Q: What does r²SCAN on r²SCAN+rVV10 geometries give for a free-standing (001) film of 6 cation layers cut from polar orthorhombic (Pca21) Hf0.5Zr0.5O2 (polar axis c, Hf and Zr in alternate planes, 1×2 cell, with 2 × (OH⁻ added on the positive face and H⁺ added on the negative face), doped with 1 Sr for Hf and 1 O vacancy per 53 Å² cell, dopants in the outermost cation layer at the polarization's negative face) (remark: not checked against measurements)?
A: The solution energy relative to rock-salt SrO and monoclinic HfO2 is -1.522 eV per Sr.